First-principles data

formula, symmetry, case, theory, remark, result
SrCaPd2Ga4Si2, C2, -, r2SCAN+SOC, -, enthalpy of formation -0.61 eV/atom
elpasolite-type K2LiFeF6, Fm-3m, "neutral Li vacancy, 40-atom cell, from the pure elements", r2SCAN+rVV10, -, defect formation energy 5.90 eV
Fe2AgS3(001) surface, "P21/c, no. 14", slab thickness = 10.6 Å, DFT-r2SCAN, doubtful, electron work function 5.48 eV
LuSbI6, "C2, no. 5", -, HSE06+D3, -, calculated band gap 3.18 eV
MgTiAu4, "P4/mmm, no. 123", -, HSE12, -, DOS near E_F (about ±0.2 eV) 0.367 states/eV per atom
BaZnOS(11-20) surface, "P3m1, no. 156", slab thickness = 8.0 Å, DFT-HSE06, -, mean nearest-neighbour distance 2.138 Å; separation of the film's two opposite outermost atomic planes 6.187 Å; min. internuclear distance 1.849 Å
Cu3AgAl3, "P1, no. 1", -, SOGGA, -, DOS near E_F (about ±0.4 eV) 0.283 states/eV per atom; enthalpy of mixing ΔH_mix from the R3 end members Ag4Al3 and Cu4Al3 21.43 meV atom⁻¹
ordered Fe3Ni4Al0.5Ga0.5, "Cmmm, no. 65", -, DFT-PBEsol, -, enthalpy of mixing ΔH_mix from the I4/mmm end members Fe3Ni4Ga and Fe3Ni4Al 0.658 meV atom⁻¹; Poisson's ratio (Voigt–Reuss–Hill average) 0.303; polycrystalline longitudinal elastic wave velocity v_l 6.140 km/s; polycrystalline transverse sound velocity 3.266 km/s; Debye temperature derived from elastic moduli 488.9 K